DFT results

* ScNiCu (I4mm), Pt_Cu defect, 1 of 9 replaced: PBEsol substitution energy -1.16 eV
* NiAl2O4 (I41/amd), Sc_Al defect, 1 of 8 replaced: r2SCAN (remark: doubtful: the cell isn't fully relaxed) substitution energy -2.42 eV
* ordered BeSn0.5Ge0.5As2 (I-4), Ga_Ge defect, 1 of 4 replaced: r2SCAN substitution energy -0.19 eV
* high-pressure clinoenstatite (MgSiO3) (C2/c), Nb_Si defect, 1 of 8 replaced: r2SCAN+rVV10 (remark: doubtful: it includes the strain energy of another functional's geometry) substitution energy 2.68 eV
* TaMo3S4Se4, P_S defect (site 2 of 4) in a sheet, 1 of 12 replaced: PET-OMAD-S (machine-learned potential) substitution energy 1.37 eV
* Ti2PtNiSi2 (R3m), Ta substituting for Ti (10-fold site), 1 in 8: HSE06 (remark: doubtful: it includes the strain energy of another functional's geometry) substitution energy 1.37 eV
* Mg3Au2In (Pmc21), Pb_In defect, 1 of 4 replaced: PET-OMat-S (machine-learned potential) substitution energy 0.33 eV
* Ba2YB2O6Cl (P21/m), La substituting for Y, 1 in 4: PET-OMat-S (machine-learned potential) substitution energy 0.41 eV
* ordered In0.25Al0.75N (P21), P_N defect (site 1 of 4), 1 of 16 replaced: PBEsol substitution energy 2.75 eV
* Mg2RhAl3 (R-3m), Au_Rh defect, 1 of 4 replaced: HSE06 (remark: doubtful) substitution energy 1.78 eV
* ordered ZrIn0.5Al0.5 (I4/mmm), Si_Al defect, 1 of 8 replaced: MACE-MPA-0 (machine-learned potential) substitution energy 0.06 eV
* ordered Hf0.75Zr0.25S0.25Se1.75 (P3m1), Te_Se defect (site 7 of 7), 1 of 21 replaced: PET-OMat-S+D3(BJ) (machine-learned potential) substitution energy 0.84 eV